a-TiO₂ with a surface OH coverage of 4.1 per nm², tetrakis(dimethylamido)hafnium adsorbed on a full inhibitor layer of ethanol (bound by EtOH + OH* → C2H5O* + H2O; 4.1 per nm²), in-plane cell area 1.46 nm² by r2SCAN+rVV10 (remark: one patch of a glass that a learned potential made) -> minimum N(molecule)–Ti(surface) distance 2.13 Å, nearest-neighbour distance from the molecule's Hf to inhibitor O 2.19 Å, Hf height of the precursor above the pristine layer's top heavy atom 0.2 Å, adsorbate net charge from Bader analysis 0.15 e